At the HSE06 level, monoclinic Cd4Cl12CsRb3 in Pm, No. 6 shows a calculated band gap of 3.49 eV.
At the r2SCAN level, triclinic Ba8Mo8O33 in P1, No. 1 shows a calculated band gap of 3.61 eV.
According to HSE06, triclinic BaClF4H6N3Zn3 in P1, No. 1 has a calculated band gap of 4.63 eV.
According to HSE06, monoclinic BiCsO2 in C2/c, No. 15 has a calculated band gap of 3.42 eV.
According to HSE06, triclinic BGe11Mn11O36Y in P1, No. 1 has a calculated band gap of 2.88 eV.
At the HSE06 level, WFe2Be in Fm-3m shows a calculated band gap of 0.00 eV.
According to HSE06, rhombohedral HfMg2O6Ti in R3, No. 146 has a calculated band gap of 5.55 eV.
At the G0W0 with spin-orbit coupling level, cubic Cd2S4Si in Fd-3m, No. 227 shows a calculated band gap of 1.74 eV.
At the r2SCAN level, Sr2ZnSi in P21/m shows a calculated band gap of 0.00 eV.
According to DD-r2SCANH, rhombohedral KSmTe2 in R-3m, No. 166 (remark: 4f levels left out) has a calculated band gap of 2.31 eV.
According to HSE06, trigonal AlFeGaSe4 in P3m1, No. 156 has a calculated band gap of 1.43 eV.
At the HSE06+D3 level, WO2 in P63/mmc shows a calculated band gap of 1.66 eV.